interfacial Zr in the Cu(111)/Ti-TiN(111) coincidence interface (Ti-terminated TiN), areal solute density 1/0.66 nm⁻², commensurate 4:3 surface cells, θ = 30°, ε(TiN) = -2.4%, -2.4% | RPBE (remark: not checked against measurements; an idealized interface, with no sites tried inside the TiN) | segregation energy from a substitutional site in bulk Cu (negative if bound) (most stable site) -0.22 eV